DFT results

Formula & Symmetry & System & Functional & Remark & Result \\
\hline
MgY₂AlN & P4/mmm & neutral point defect Mg_Y, 40-atom cell, from the pure elements & HSE06 & doubtful: it includes the strain energy of another functional's geometry & formation enthalpy 1.67 eV \\
CsRbO₂Cl & Cm & (010) surface plane, 9.7 Å film & HSE06 & doubtful & calculated band gap 0.32 eV \\
Mg₂Cd₅HgS₈ & Fmm2 & - & PBEsol & - & mean atomic volume 24.2 Å^3/atom \\
MgYSn₂ & P4/mmm & - & HSE06 & - & average DOS within approximately ±0.4 eV of the Fermi level 0.436 states/eV per atom \\